{"formula": "full-Heusler Ru2TiGe", "case": "hole-type charge carriers", "xc": "r2SCAN with spin–orbit coupling", "remark": "The undoped crystal's own electrons and holes change the coefficient by 10 μV/K or more up to 10¹⁹ per cm³ at 300 K, up to 10¹⁹ at 600 K and up to 10²⁰ at 900 K, and the second set's often at heavier doping and lower temperature too. Those values hang on the gap, and on giving electrons and holes the same relaxation time. HSE06 gives these bands a gap of 0.69 eV", "thermoelectric power (TEP) at 900 K with doping of 1e+18 per cubic centimetre [uV/K]": 74, "thermoelectric power (TEP) at 900 K with doping of 1e+19 per cubic centimetre [uV/K]": 83, "thermoelectric power (TEP) at 900 K with doping of 1e+20 per cubic centimetre [uV/K]": 120}
{"formula": "Mg6HfS8", "sg": "Fm-3m", "case": "electrons", "xc": "r2SCAN with spin–orbit coupling", "thermoelectric power (TEP) at 900 K with doping of 1e+18 per cubic centimetre [uV/K]": -760, "thermoelectric power (TEP) at 900 K with doping of 1e+19 per cubic centimetre [uV/K]": -562, "thermoelectric power (TEP) at 900 K with doping of 1e+20 per cubic centimetre [uV/K]": -363, "thermoelectric power (TEP) at 900 K with doping of 1e+21 per cubic centimetre [uV/K]": -166}
{"formula": "NaCl-type dysprosium monoantimonide", "case": "electron carriers", "xc": "r2SCAN with spin–orbit coupling", "remark": "The undoped crystal's own electrons and holes change the coefficient by 10 μV/K or more up to 10²⁰ per cm³ at 300 K, up to 10²¹ at 600 K and up to 10²¹ at 900 K, and the second set's often at heavier doping and lower temperature too. Those values hang on the overlap, and on giving electrons and holes the same relaxation time. r2SCAN can close a real gap. In the DFT code and without spin-orbit coupling, HSE06 gives these bands no gap", "thermoelectric power (TEP) at 900 K with doping of 1e+18 per cubic centimetre [uV/K]": -18, "thermoelectric power (TEP) at 900 K with doping of 1e+19 per cubic centimetre [uV/K]": -18, "thermoelectric power (TEP) at 900 K with doping of 1e+20 per cubic centimetre [uV/K]": -20, "thermoelectric power (TEP) at 900 K with doping of 1e+21 per cubic centimetre [uV/K]": -28}
{"formula": "SrPdTeO6", "sg": "#149", "case": "electron carriers", "xc": "HSE06 with spin–orbit coupling", "thermoelectric power (TEP) at 900 K with doping of 1e+18 per cubic centimetre [uV/K]": -806, "thermoelectric power (TEP) at 900 K with doping of 1e+19 per cubic centimetre [uV/K]": -608, "thermoelectric power (TEP) at 900 K with doping of 1e+20 per cubic centimetre [uV/K]": -410, "thermoelectric power (TEP) at 900 K with doping of 1e+21 per cubic centimetre [uV/K]": -212}
{"formula": "Na3BeAlSi2O8", "sg": "P21212", "case": "electrons", "xc": "HSE06 with spin–orbit coupling", "thermoelectric power (TEP) at 900 K with doping of 1e+18 per cubic centimetre [uV/K]": -546, "thermoelectric power (TEP) at 900 K with doping of 1e+19 per cubic centimetre [uV/K]": -349, "thermoelectric power (TEP) at 900 K with doping of 1e+20 per cubic centimetre [uV/K]": -165}
{"formula": "NH4BeF3", "sg": "P21/c", "case": "holes", "xc": "HSE06 with spin–orbit coupling", "remark": "The holes are so heavy that they may hop rather than move in bands, which the calculation assumes", "thermoelectric power (TEP) at 900 K with doping of 1e+18 per cubic centimetre [uV/K]": 893, "thermoelectric power (TEP) at 900 K with doping of 1e+19 per cubic centimetre [uV/K]": 695, "thermoelectric power (TEP) at 900 K with doping of 1e+20 per cubic centimetre [uV/K]": 496, "thermoelectric power (TEP) at 900 K with doping of 1e+21 per cubic centimetre [uV/K]": 298}
{"formula": "BaMo4O8(PO4)2", "sg": "I-42m", "case": "holes", "xc": "HSE06 with spin–orbit coupling", "thermoelectric power (TEP) at 900 K with doping of 1e+18 per cubic centimetre [uV/K]": 807, "thermoelectric power (TEP) at 900 K with doping of 1e+19 per cubic centimetre [uV/K]": 608, "thermoelectric power (TEP) at 900 K with doping of 1e+20 per cubic centimetre [uV/K]": 410, "thermoelectric power (TEP) at 900 K with doping of 1e+21 per cubic centimetre [uV/K]": 214}
{"formula": "LiBiF4", "sg": "I41/a", "case": "electrons", "xc": "HSE06 with spin–orbit coupling", "thermoelectric power (TEP) at 900 K with doping of 1e+18 per cubic centimetre [uV/K]": -829, "thermoelectric power (TEP) at 900 K with doping of 1e+19 per cubic centimetre [uV/K]": -631, "thermoelectric power (TEP) at 900 K with doping of 1e+20 per cubic centimetre [uV/K]": -432, "thermoelectric power (TEP) at 900 K with doping of 1e+21 per cubic centimetre [uV/K]": -231}
{"formula": "ScSi4B18C", "sg": "#12", "case": "hole-type charge carriers", "xc": "r2SCAN with spin–orbit coupling", "remark": "The undoped crystal's own electrons and holes change the coefficient by 10 μV/K or more up to 10¹⁸ per cm³ at 900 K, and the second set's often at heavier doping and lower temperature too. Those values hang on the gap, and on giving electrons and holes the same relaxation time. r2SCAN usually makes a gap too narrow", "thermoelectric power (TEP) at 900 K with doping of 1e+18 per cubic centimetre [uV/K]": 660, "thermoelectric power (TEP) at 900 K with doping of 1e+19 per cubic centimetre [uV/K]": 536, "thermoelectric power (TEP) at 900 K with doping of 1e+20 per cubic centimetre [uV/K]": 339, "thermoelectric power (TEP) at 900 K with doping of 1e+21 per cubic centimetre [uV/K]": 150}
{"formula": "C8H16Au2N8Zn", "sg": "#12", "case": "hole-type charge carriers", "xc": "HSE06 with spin–orbit coupling", "thermoelectric power (TEP) at 900 K with doping of 1e+18 per cubic centimetre [uV/K]": 668, "thermoelectric power (TEP) at 900 K with doping of 1e+19 per cubic centimetre [uV/K]": 470, "thermoelectric power (TEP) at 900 K with doping of 1e+20 per cubic centimetre [uV/K]": 269, "thermoelectric power (TEP) at 900 K with doping of 1e+21 per cubic centimetre [uV/K]": 55}
{"formula": "CaPb3", "sg": "#221", "case": "electron carriers", "xc": "HSE06 with spin–orbit coupling", "thermoelectric power (TEP) at 900 K with doping of 1e+18 per cubic centimetre [uV/K]": -27, "thermoelectric power (TEP) at 900 K with doping of 1e+19 per cubic centimetre [uV/K]": -28, "thermoelectric power (TEP) at 900 K with doping of 1e+20 per cubic centimetre [uV/K]": -30, "thermoelectric power (TEP) at 900 K with doping of 1e+21 per cubic centimetre [uV/K]": -45}
{"formula": "ZnSb2F8", "sg": "#12", "case": "electron carriers", "xc": "HSE06 with spin–orbit coupling", "thermoelectric power (TEP) at 900 K with doping of 1e+18 per cubic centimetre [uV/K]": -773, "thermoelectric power (TEP) at 900 K with doping of 1e+19 per cubic centimetre [uV/K]": -574, "thermoelectric power (TEP) at 900 K with doping of 1e+20 per cubic centimetre [uV/K]": -377, "thermoelectric power (TEP) at 900 K with doping of 1e+21 per cubic centimetre [uV/K]": -186}
{"formula": "CsNa2BO3", "sg": "Pmmn", "case": "electrons", "xc": "r2SCAN with spin–orbit coupling", "thermoelectric power (TEP) at 900 K with doping of 1e+18 per cubic centimetre [uV/K]": -530, "thermoelectric power (TEP) at 900 K with doping of 1e+19 per cubic centimetre [uV/K]": -334, "thermoelectric power (TEP) at 900 K with doping of 1e+20 per cubic centimetre [uV/K]": -153}
{"formula": "BaGeSi3O9", "sg": "#188", "case": "electron carriers", "xc": "HSE06 with spin–orbit coupling", "thermoelectric power (TEP) at 900 K with doping of 1e+18 per cubic centimetre [uV/K]": -557, "thermoelectric power (TEP) at 900 K with doping of 1e+19 per cubic centimetre [uV/K]": -360, "thermoelectric power (TEP) at 900 K with doping of 1e+20 per cubic centimetre [uV/K]": -176}
{"formula": "HfS2 (hafnium(IV) sulfide)", "sg": "#166", "case": "electron carriers", "xc": "r2SCAN with spin–orbit coupling", "remark": "The undoped crystal's own electrons and holes change the coefficient by 10 μV/K or more up to 10¹⁸ per cm³ at 900 K, and the second set's often at heavier doping and lower temperature too. Those values hang on the gap, and on giving electrons and holes the same relaxation time. r2SCAN usually makes a gap too narrow. HSE06 gives these bands a gap of 1.80 eV", "thermoelectric power (TEP) at 900 K with doping of 1e+18 per cubic centimetre [uV/K]": -708, "thermoelectric power (TEP) at 900 K with doping of 1e+19 per cubic centimetre [uV/K]": -522, "thermoelectric power (TEP) at 900 K with doping of 1e+20 per cubic centimetre [uV/K]": -326, "thermoelectric power (TEP) at 900 K with doping of 1e+21 per cubic centimetre [uV/K]": -149}
{"formula": "Cu2O (red copper oxide)", "sg": "#63", "case": "hole-type charge carriers", "xc": "HSE06 with spin–orbit coupling", "thermoelectric power (TEP) at 900 K with doping of 1e+18 per cubic centimetre [uV/K]": 821, "thermoelectric power (TEP) at 900 K with doping of 1e+19 per cubic centimetre [uV/K]": 622, "thermoelectric power (TEP) at 900 K with doping of 1e+20 per cubic centimetre [uV/K]": 424, "thermoelectric power (TEP) at 900 K with doping of 1e+21 per cubic centimetre [uV/K]": 230}
{"formula": "NaCl (common salt)", "case": "hole-type charge carriers", "xc": "r2SCAN with spin–orbit coupling", "thermoelectric power (TEP) at 900 K with doping of 1e+18 per cubic centimetre [uV/K]": 893, "thermoelectric power (TEP) at 900 K with doping of 1e+19 per cubic centimetre [uV/K]": 695, "thermoelectric power (TEP) at 900 K with doping of 1e+20 per cubic centimetre [uV/K]": 497, "thermoelectric power (TEP) at 900 K with doping of 1e+21 per cubic centimetre [uV/K]": 304}
{"formula": "Ca2Ge3O8", "sg": "C2/m", "case": "electrons", "xc": "HSE06 with spin–orbit coupling", "thermoelectric power (TEP) at 900 K with doping of 1e+18 per cubic centimetre [uV/K]": -517, "thermoelectric power (TEP) at 900 K with doping of 1e+19 per cubic centimetre [uV/K]": -321, "thermoelectric power (TEP) at 900 K with doping of 1e+20 per cubic centimetre [uV/K]": -142}
{"formula": "La2AgCuO2S2", "sg": "P-4m2", "case": "holes", "xc": "HSE06 with spin–orbit coupling", "thermoelectric power (TEP) at 900 K with doping of 1e+18 per cubic centimetre [uV/K]": 719, "thermoelectric power (TEP) at 900 K with doping of 1e+19 per cubic centimetre [uV/K]": 521, "thermoelectric power (TEP) at 900 K with doping of 1e+20 per cubic centimetre [uV/K]": 324, "thermoelectric power (TEP) at 900 K with doping of 1e+21 per cubic centimetre [uV/K]": 143}
{"formula": "NaI·2H2O", "sg": "#2", "case": "hole-type charge carriers", "xc": "HSE06 with spin–orbit coupling", "thermoelectric power (TEP) at 900 K with doping of 1e+18 per cubic centimetre [uV/K]": 793, "thermoelectric power (TEP) at 900 K with doping of 1e+19 per cubic centimetre [uV/K]": 595, "thermoelectric power (TEP) at 900 K with doping of 1e+20 per cubic centimetre [uV/K]": 396, "thermoelectric power (TEP) at 900 K with doping of 1e+21 per cubic centimetre [uV/K]": 194}
{"formula": "Ag3Sn2Si3P6", "sg": "#217", "case": "electron carriers", "xc": "HSE06 with spin–orbit coupling", "thermoelectric power (TEP) at 900 K with doping of 1e+18 per cubic centimetre [uV/K]": -19, "thermoelectric power (TEP) at 900 K with doping of 1e+19 per cubic centimetre [uV/K]": -111, "thermoelectric power (TEP) at 900 K with doping of 1e+20 per cubic centimetre [uV/K]": -255, "thermoelectric power (TEP) at 900 K with doping of 1e+21 per cubic centimetre [uV/K]": -118}
{"formula": "RbSnIO6", "sg": "#182", "case": "electron carriers", "xc": "r2SCAN with spin–orbit coupling", "thermoelectric power (TEP) at 900 K with doping of 1e+18 per cubic centimetre [uV/K]": -579, "thermoelectric power (TEP) at 900 K with doping of 1e+19 per cubic centimetre [uV/K]": -382, "thermoelectric power (TEP) at 900 K with doping of 1e+20 per cubic centimetre [uV/K]": -195, "thermoelectric power (TEP) at 900 K with doping of 1e+21 per cubic centimetre [uV/K]": -62}
{"formula": "GeO (germanous oxide)", "sg": "#31", "case": "electron carriers", "xc": "HSE06 with spin–orbit coupling", "thermoelectric power (TEP) at 900 K with doping of 1e+18 per cubic centimetre [uV/K]": -654, "thermoelectric power (TEP) at 900 K with doping of 1e+19 per cubic centimetre [uV/K]": -456, "thermoelectric power (TEP) at 900 K with doping of 1e+20 per cubic centimetre [uV/K]": -262, "thermoelectric power (TEP) at 900 K with doping of 1e+21 per cubic centimetre [uV/K]": -99}
{"formula": "AuInSnS3", "sg": "Cmcm", "case": "electrons", "xc": "HSE06 with spin–orbit coupling", "thermoelectric power (TEP) at 900 K with doping of 1e+18 per cubic centimetre [uV/K]": -676, "thermoelectric power (TEP) at 900 K with doping of 1e+19 per cubic centimetre [uV/K]": -482, "thermoelectric power (TEP) at 900 K with doping of 1e+20 per cubic centimetre [uV/K]": -287, "thermoelectric power (TEP) at 900 K with doping of 1e+21 per cubic centimetre [uV/K]": -117}
{"formula": "VFeRuAl", "sg": "#216", "case": "hole-type charge carriers", "xc": "r2SCAN with spin–orbit coupling", "remark": "The undoped crystal's own electrons and holes change the coefficient by 10 μV/K or more up to 10²⁰ per cm³ at 300 K, up to 10²¹ at 600 K and up to 10²¹ at 900 K, and the second set's often at heavier doping and lower temperature too. Those values, of which some even have their sign reversed, hang on the overlap, and on giving electrons and holes the same relaxation time. HSE06 gives these bands a gap of 0.71 eV", "thermoelectric power (TEP) at 900 K with doping of 1e+18 per cubic centimetre [uV/K]": -6, "thermoelectric power (TEP) at 900 K with doping of 1e+19 per cubic centimetre [uV/K]": -5, "thermoelectric power (TEP) at 900 K with doping of 1e+20 per cubic centimetre [uV/K]": 7, "thermoelectric power (TEP) at 900 K with doping of 1e+21 per cubic centimetre [uV/K]": 88}
{"formula": "Ca5ZnO6", "sg": "#12", "case": "electron carriers", "xc": "HSE06 with spin–orbit coupling", "thermoelectric power (TEP) at 900 K with doping of 1e+18 per cubic centimetre [uV/K]": -524, "thermoelectric power (TEP) at 900 K with doping of 1e+19 per cubic centimetre [uV/K]": -328, "thermoelectric power (TEP) at 900 K with doping of 1e+20 per cubic centimetre [uV/K]": -150}
{"formula": "La3CuSnS7", "sg": "P63", "case": "electrons", "xc": "r2SCAN with spin–orbit coupling", "thermoelectric power (TEP) at 900 K with doping of 1e+18 per cubic centimetre [uV/K]": -724, "thermoelectric power (TEP) at 900 K with doping of 1e+19 per cubic centimetre [uV/K]": -525, "thermoelectric power (TEP) at 900 K with doping of 1e+20 per cubic centimetre [uV/K]": -328, "thermoelectric power (TEP) at 900 K with doping of 1e+21 per cubic centimetre [uV/K]": -135}
{"formula": "CaCdSn", "sg": "#189", "case": "electron carriers", "xc": "HSE06 with spin–orbit coupling", "thermoelectric power (TEP) at 900 K with doping of 1e+18 per cubic centimetre [uV/K]": -87, "thermoelectric power (TEP) at 900 K with doping of 1e+19 per cubic centimetre [uV/K]": -89, "thermoelectric power (TEP) at 900 K with doping of 1e+20 per cubic centimetre [uV/K]": -100, "thermoelectric power (TEP) at 900 K with doping of 1e+21 per cubic centimetre [uV/K]": -79}
{"formula": "AgGaP2S6", "sg": "#5", "case": "hole-type charge carriers", "xc": "r2SCAN with spin–orbit coupling", "thermoelectric power (TEP) at 900 K with doping of 1e+18 per cubic centimetre [uV/K]": 743, "thermoelectric power (TEP) at 900 K with doping of 1e+19 per cubic centimetre [uV/K]": 552, "thermoelectric power (TEP) at 900 K with doping of 1e+20 per cubic centimetre [uV/K]": 355, "thermoelectric power (TEP) at 900 K with doping of 1e+21 per cubic centimetre [uV/K]": 167}
{"formula": "AuTe2Cl", "sg": "#63", "case": "electron carriers", "xc": "HSE06 with spin–orbit coupling", "thermoelectric power (TEP) at 900 K with doping of 1e+18 per cubic centimetre [uV/K]": 2, "thermoelectric power (TEP) at 900 K with doping of 1e+19 per cubic centimetre [uV/K]": -1, "thermoelectric power (TEP) at 900 K with doping of 1e+20 per cubic centimetre [uV/K]": -27, "thermoelectric power (TEP) at 900 K with doping of 1e+21 per cubic centimetre [uV/K]": -109}
{"formula": "ordered ZrSe0.5S1.5", "sg": "#31", "case": "electron carriers", "xc": "r2SCAN with spin–orbit coupling", "remark": "The undoped crystal's own electrons and holes change the coefficient by 10 μV/K or more up to 10¹⁸ per cm³ at 900 K, and the second set's often at heavier doping and lower temperature too. Those values hang on the gap, and on giving electrons and holes the same relaxation time. r2SCAN usually makes a gap too narrow. HSE06 gives these bands a gap of 1.45 eV", "thermoelectric power (TEP) at 900 K with doping of 1e+18 per cubic centimetre [uV/K]": -537, "thermoelectric power (TEP) at 900 K with doping of 1e+19 per cubic centimetre [uV/K]": -575, "thermoelectric power (TEP) at 900 K with doping of 1e+20 per cubic centimetre [uV/K]": -382, "thermoelectric power (TEP) at 900 K with doping of 1e+21 per cubic centimetre [uV/K]": -190}
{"formula": "tetragonal lutetium digermanate", "case": "hole-type charge carriers", "xc": "r2SCAN with spin–orbit coupling", "remark": "The holes are so heavy that they may hop rather than move in bands, which the calculation assumes", "thermoelectric power (TEP) at 900 K with doping of 1e+18 per cubic centimetre [uV/K]": 880, "thermoelectric power (TEP) at 900 K with doping of 1e+19 per cubic centimetre [uV/K]": 681, "thermoelectric power (TEP) at 900 K with doping of 1e+20 per cubic centimetre [uV/K]": 483, "thermoelectric power (TEP) at 900 K with doping of 1e+21 per cubic centimetre [uV/K]": 285}